DFT results

| Formula | System | Functional | Remark | Result |
|---|---|---|---|---|
| bare monoclinic-phase HfO2 (001) substrate | surface Hf atom (bonded to 5 O, and to O and F of the adsorbate; 1.2 Å below the adsorbate-free surface's top heavy atom) beside reacted hexafluoroacetylacetone (enol) (split into C5HF6O2 (on Hf and O) and H (on O)), coverage 0.95 per nm² | r2SCAN+rVV10 | the surface is metastable, as it has a lower form; other products may be lower | shortest bond length Hf-O 1.99 Å; longest bond length Hf-O 2.23 Å; bond length Hf-O (to the adsorbate) 2.09 Å; bond length Hf-F (to the adsorbate) 2.43 Å |
| hydroxylated (101) face of α-cristobalite SiO2 with 4.9 OH nm⁻² present as single silanols | band of the torsion of OH bonded to Si (2 modes per cell) at the reacting site before the step Zr-O-H* + HfCl4 → Zr-O-HfCl3* + HCl (earlier: ZrCl4 binds at O-H and loses Cl as HCl, then H2O replaces the grafted group's Cl with OH, releasing HCl (three times)), 1.6 nm² cell | r2SCAN+rVV10 | such values missed their lab check in r2SCAN+rVV10 | harmonic wavenumber (intensity-weighted mean) 823 cm-1; harmonic wavenumber with D in place of H 575 cm-1 |